Computed values

fluorite-type strontium difluoride, (110) plane strained biaxially by -0.5% | GW (G0W0@PBE) | calculated band gap: 10.22 eV
Ga2Al3Sb5 (Imm2, No. 44) | DFT (LDA) (remark: doubtful: the result may owe much to the strain of another method's geometry) | calculated band gap: 0.69 eV
calcite LuBO3 (R-3c) | HSE06@PBE | calculated band gap: 7.06 eV
cubic gallium(III) nitride, +3% strain along [111], no Poisson relaxation | GW (G0W0@PBE) | calculated band gap: 2.23 eV [lab value: unstrained GaN (zincblende, F-43m): band gap 3.23 eV (direct, modulated photoreflectance)]
NaGeI3 (P21/m) | DFT-PBE | calculated band gap: 2.29 eV
MgZnGe2O6 (R3, No. 146), cell parameters taken from MgZnSn2O6 | BLYP | calculated band gap: 1.09 eV
TaNbS8 (P422) | vdW-DF-cx | calculated band gap: 0.00 eV
Ti2V4TaNbSi8 (Amm2, No. 38) | DFT-PBEsol | calculated band gap: 0.00 eV
CuFe2Co2Ni7 (P-4m2, No. 115), [110], [001] shear strain component = +2.25% | DFT-PBEsol | calculated band gap: 0.00 eV
cubic barium titanium oxide (Pm-3m, No. 221), under an applied pressure of 2 GPa | GW (G0W0@PBE) | calculated band gap: 2.96 eV [lab value: BaTiO3 (Pm-3m) at ambient pressure: band gap 3.41 eV (thermal gap from high-temperature equilibrium conductivity (above 600 C), conductivity minimum vs PO2)]
CuPt-ordered InGaSb2 (R3m, No. 160), (0001) plane strained biaxially by -1.2% | WC | calculated band gap: 0.00 eV [lab value: unstrained Ga0.5In0.5Sb (alloy, F-43m): band gap 0.34 eV]
NbCrN2 (P4/mmm, No. 123), -3% axial strain in the [100] direction | DFT-HSE06 | calculated band gap: 0.00 eV
BaReO3 (Pm-3m), +1% biaxial strain in the (111) plane | DFT-PBE | calculated band gap: 0.00 eV
rock salt lanthanum mononitride (Fm-3m, No. 225), [110], [001] shear strain component = +1.5% | HSEsol | calculated band gap: 0.72 eV
Cu2InGaS4 (I-4, No. 82) | DFT-PBE | calculated band gap: 0.29 eV
LaYAl2O6 (R32, No. 155), [1-100], [0001] shear strain component = +1.8% | DFT-PBE | calculated band gap: 4.15 eV